First-principles data

[r2SCAN+D3(BJ)] W₃MoS₄Te₄ in Pm, monoclinic, +1% [010] uniaxial strain: longest center-to-vertex distance in the Te coordination polyhedron = 2.763 Å, mean ε_trans = -0.331 %
[DFT (PBEsol)] iron cobalt telluride (FeCoTe₂) in Imm2, orthorhombic, +1.2% (001) biaxial strain: longest center-to-vertex distance in the Te coordination polyhedron = 2.658 Å, strain perpendicular to the (001) plane = -0.951 %
[PBE+D3(BJ)] SbVTe₄ in Pmn2₁, orthorhombic, -1% (001) biaxial strain: longest center-to-vertex distance in the Te coordination polyhedron = 3.301 Å
[DFT (r2SCAN)] Sn₄SSeTe₂ in Pm, monoclinic, +1.6% (001) biaxial strain: longest center-to-vertex distance in the Te coordination polyhedron = 3.485 Å, strain perpendicular to the (001) plane = -1.787 %
[DFT (PBE)] lithium gold telluride (LiAuTe) in Fddd, orthorhombic, -1.5% [010] uniaxial strain: longest center-to-vertex distance in the Te coordination polyhedron = 2.961 Å, mean ε_trans = 0.666 %
[r2SCAN+D3(BJ)] NbPtTe4 in P2/m, at 4.5 GPa: longest center-to-vertex distance in the Te coordination polyhedron = 2.771 Å, volume strain εV = -8.459 %
[DFT (PBEsol)] Cd5HgSe3Te3 in Cm, -0.5% uniaxial strain along [100]: longest center-to-vertex distance in the Te coordination polyhedron = 2.816 Å, mean ε_trans = 0.187 %
[r2SCAN+D3(BJ)] W₂V₂S₅Te₃ in Cm, monoclinic, +2.4% (100) biaxial strain: longest center-to-vertex distance in the Te coordination polyhedron = 2.753 Å, strain perpendicular to the (100) plane = -1.246 %
[PBE+D3(BJ)] In₃GaTe₂Se₂ in Cm, monoclinic, -0.5% [100] uniaxial strain: longest center-to-vertex distance in the Te coordination polyhedron = 2.838 Å, mean ε_trans = 0.090 %
[rev-vdW-DF2] thallium tin telluride (Tl₂SnTe₃) in C2/m, monoclinic, +2.4% (001) biaxial strain: longest center-to-vertex distance in the Te coordination polyhedron = 2.874 Å, strain perpendicular to the (001) plane = -1.738 %
[PBE+D3(BJ)] zirconium tin telluride (ZrSnTe₄) in P2/m, monoclinic, +1% [001] uniaxial strain: longest center-to-vertex distance in the Te coordination polyhedron = 3.060 Å, mean ε_trans = -0.354 %
[DFT (r2SCAN)] Cd₃TeS₂ in Cmc2₁, orthorhombic, +1.2% [100] uniaxial strain: longest center-to-vertex distance in the Te coordination polyhedron = 2.832 Å, mean ε_trans = -0.434 %
[DFT (r2SCAN)] In₃GaTe₃Se in Immm, orthorhombic, +0.8% [100] uniaxial strain: longest center-to-vertex distance in the Te coordination polyhedron = 3.139 Å, mean ε_trans = -0.153 %
[PBE+D3(BJ)] BiTaTe4 in Pmn21, -0.8% biaxial strain in the (001) plane: longest center-to-vertex distance in the Te coordination polyhedron = 3.103 Å, strain perpendicular to the (001) plane = 0.965 %
[PBE+D3(BJ)] BiSbTe₃ in P2₁/m, monoclinic, -0.5% (001) biaxial strain: longest center-to-vertex distance in the Te coordination polyhedron = 3.223 Å
[DFT (PBEsol)] CdHg2Te3 in Imm2: longest center-to-vertex distance in the Te coordination polyhedron = 2.823 Å